Calculated properties

Crystal, Space group, Case, Functional, Result
TaRh2B4, "Immm, orthorhombic", "ε = +1.5% along [001], all other strain components zero", HISS, calculated band gap 0.00 eV
CdP2O6, P-31m, -, PBEsol, minimum optical phonon frequency ω_min at the Γ point (imaginary modes negative) 140.7 1/cm; ε∞ (isotropic average) 3.605; direction-averaged n(0) 1.899; refractive index difference ne − no -0.045
Ge2Sn5Si, "Cmm2, orthorhombic", ε_biax = +1.5% in the (001) plane, SevenNet-0 (machine-learned potential), cell volume per atom 32.9 Å³/atom
Sc4HfZrN4, "C2/m, monoclinic", -, PET-OMat-S (machine-learned potential), compression modulus 145 GPa
MgZnO2, "P4/nmm, tetragonal", under an applied pressure of 8 GPa, LDA, cell volume per atom 8.9 Å³/atom
CaBa3, Fm-3m, -, PBEsol, "near-Fermi-level density of states (DOS, window half-width ≈ 0.2 eV) 1.627 states/eV per atom; average band velocity magnitude at EF 2.134 10⁵ m/s; G_VRH 5.78 GPa; E_VRH 14.64 GPa; elastic stiffness constant C11 12.96 GPa; elastic stiffness constant C12 9.18 GPa"
Cu2TeI3Br3, P1, -, r2SCAN+rVV10, cell volume per atom 31.4 Å³/atom
Cs2Ge2BrCl5, "Cm, monoclinic", -, r2SCAN, conduction-band effective mass 0.87 m_0